First-principles data

At the optB88-vdW//rev-vdW-DF2 level, the reaction 3 RhF6(g) + 17/2 SiH3N(CH3)2(g) → Rh3Si4(s) + 9/2 SiF4(g) + 17/2 HN(CH3)2(g) + 17/2 H2(g) (remark: this method missed its lab check, putting depositions too far uphill) shows an electronic reaction energy ΔE_r of -47.39 eV, a thermodynamic driving force as ΔG of reaction at 200 °C, each gas at 1 bar of -52.26 eV, a thermodynamic driving force as ΔG of reaction at 300 °C, each gas at 1 bar of -53.32 eV and a thermodynamic driving force as ΔG of reaction at 400 °C, each gas at 1 bar of -54.38 eV.
According to ωB97M-V/SMD//B3LYP-D4 with no outer waters, aqueous [WO(C6H4O2)(C6H5O2)(OH)] (distorted octahedral, singlet, ligand bound by 3 phenolic O and 1 phenolic OH, protonated at coordinated phenolic O; ligand, in any protonation state: catecholate) has a lowest Wiberg bond order from W to the ligand's phenolic O of 0.69, a highest Wiberg bond order from W to the ligand's phenolic O of 0.80, a Wiberg bond order from W to the ligand's phenolic OH of 0.15, a W–O(oxo) Wiberg bond order of 1.79 and a WBI(W–OH) of 0.91.